Compound  Symmetry  Functional  Remark  E_f [eV atom⁻¹]
IrCoGeSi  P21  revPBE  doubtful: it includes the strain energy of another functional's geometry  -0.32